DFT results

With r2SCAN ΔSCF on r2SCAN+rVV10 geometries, we obtain for an F atom (bonded to In of the surface; F-surface In 2.09 Å) of reacted ClF3 (split into ClF2O (with O from the slab, on In) and F (on In)) on a-InGaZnO$_{4}$ functionalized with OH at 6.9 groups/nm² (surface coverage 0.86 nm⁻²) (remark: not checked against measurements; one small patch, and a learned potential made the glass; the surface is metastable, as it has a lower form; other products may be lower) a core-level F 1s binding-energy shift (relative to F bonded to Cl in gaseous ClF3, a mean over 3 such atoms) of -5.39 eV, an initial-state part of the F 1s shift (relative to F bonded to Cl in gaseous ClF3, a mean over 3 such atoms) of -4.15 eV and a final-state (screening) part of the F 1s shift (relative to F bonded to Cl in gaseous ClF3, a mean over 3 such atoms) of -1.24 eV.

Calculations on an F atom (bonded to B) of intact adsorbed BF3 on uncovered, distorted (100) face of TaN in its cubic phase (surface coverage 0.65 nm⁻²) with PBEsol ΔSCF on r2SCAN+rVV10 geometries (remark: not checked against measurements; the thin slab distorts; the surface is metastable, as it has a lower form; the slab is probably too thin, so it may be 0.4 eV off) yield a core-level F 1s binding-energy shift (relative to F bonded to B in gaseous BF3, after adding the adsorbate-free surface's work function) of -4.24 eV.

Calculations on an F atom (in F3S; bonded to S; F-S 1.63 Å; one of 2 alike) of reacted SF4 (split into F3S (on Ru) and F (on Ru)) on bare Ru(0001) surface (surface coverage 0.99 nm⁻²) with RPBE ΔSCF on r2SCAN+rVV10 geometries (remark: not checked against measurements; other products may be lower) yield a core-level F 1s binding-energy shift (relative to F bonded to S in gaseous SF4, a mean over 4 such atoms, after adding the adsorbate-free surface's work function) of -4.16 eV.

With PBEsol ΔSCF on r2SCAN+rVV10 geometries, we obtain for an F atom (bonded to Mo; accepting 2 H bonds from N) of intact adsorbed MoF6 on β-Si3N4(0001) with 6.0 OH and 6.0 NH per nm² (coverage 0.67 per nm²) (remark: not checked against measurements; the surface is metastable, as it has a lower form; a bond of the surface opens; less sure, as electrons probably drifted into a level that the hole pulls down) a core-level F 1s binding-energy shift (relative to F bonded to Mo in gaseous MoF6) of -3.46 eV.